Computed values

K$_4$AuCuAs$_2$ (C2/m) by PBEsol -> formation energy from the elements -0.41 eV atom⁻¹
(11$\bar{2}$0)-oriented InB$_3$N$_4$ surface (P3m1), 6.9 Å thin film by r2SCAN -> computed band gap 0.40 eV
(001)-oriented Y$_3$Cu$_2$Zn$_4$ surface (C2/m), 15.1 Å thin film by HSE06 -> DOS within ~0.2 eV of E$_F$ 0.648 states/eV per atom
(0001)-oriented Pd$_3$Cu surface (P6$_3$/mmc), 6.7 Å thin film by LDA (remark: doubtful) -> DOS within ~0.2 eV of E$_F$ 1.466 states/eV per atom
Ti3Sn (Pm-3m), Au substituting for Sn, 1 in 8 by MACE-MPA-0 (machine-learned potential) -> energy of substitution 0.26 eV
BaAuGa (P2$_1$3), neutral vacant barium site, supercell of 24 atoms by HSEsol -> DOS within ~0.4 eV of E$_F$ 0.418 states/eV per atom
Ca$_2$Zn$_3$ (P4/mbm), cadmium substitutional on calcium, substitution level 1/12 by WC -> DOS within ~0.4 eV of E$_F$ 0.539 states/eV per atom
(100)-oriented CrB-type vanadium monoboride surface, 6.0 Å thin film by HSE06 -> work function φ 3.91 eV
PdGa$_4$Al (I4/mcm), neutral gallium on the aluminum site, supercell of 24 atoms by mBEEF (remark: doubtful) -> DOS within ~0.4 eV of E$_F$ 0.258 states/eV per atom
Pb3Mn3P2TeO14 (P321), neutral O vacancy (site 1 of 3), 46-atom cell, from the pure elements by PBEsol (remark: not the ground state) -> formation enthalpy 4.18 eV
Sr4ZnIn, (110) film, about 8 Å thick by rMS-RPBEl -> DOS within ~0.2 eV of E$_F$ 0.876 states/eV per atom
Ru4RhAl5 (P4/mmm) by LDA (remark: doubtful: it includes the strain energy of another functional's geometry) -> formation energy from the elements -0.73 eV atom⁻¹